Calculated properties

monoclinic HfO₂, pair made of a fluorine substitutional on oxygen and a scandium substitutional on hafnium, most stable geometry for each charge state | HSE06 (remark: not checked against measurements) | relaxation volume for q = +1, E_F at the VBM 0.6 Å³ | relaxation volume in charge state +1 with the Fermi level at the conduction band minimum 0.7 Å³
w-AlN, pair made of a calcium substitutional on aluminum and a lithium substitutional on aluminum, most stable geometry for each charge state | r2SCAN (remark: the pair may not be bound; not checked against measurements) | relaxation volume for q = -3, E_F at the VBM 15.9 Å³ | relaxation volume in charge state -3 with the Fermi level at the conduction band minimum -4.3 Å³ | change in formation energy per unit tensile biaxial strain in the (001) plane for charge state -3 with the Fermi level at the valence band maximum -733 meV/% | rate of change of the formation energy with uniaxial-stress tensile strain along [100], q = -3, Fermi energy at the valence band edge, lowest value over orientations -263 meV/% | max ∂E_form/∂ε for [100] uniaxial stress, tension positive, maximum taken over orientations, charge state q = -3, ε_F = VBM -261 meV/%
4H-SiC (#186), pair made of a magnesium substitutional on silicon and a sulfur substitutional on carbon, most stable geometry for each charge state | DD-r2SCAN (remark: not checked against measurements) | relaxation volume for q = +1, E_F at the VBM 15.3 Å³ | relaxation volume in charge state +1 with the Fermi level at the conduction band minimum 15.8 Å³ | change in formation energy per unit tensile biaxial strain in the (001) plane for charge state +1 with the Fermi level at the valence band maximum -514 meV/% | rate of change of the formation energy with uniaxial-stress tensile strain along [100], q = +1, Fermi energy at the valence band edge, lowest value over orientations -240 meV/% | max ∂E_form/∂ε for [100] uniaxial stress, tension positive, maximum taken over orientations, charge state q = +1, ε_F = VBM -187 meV/%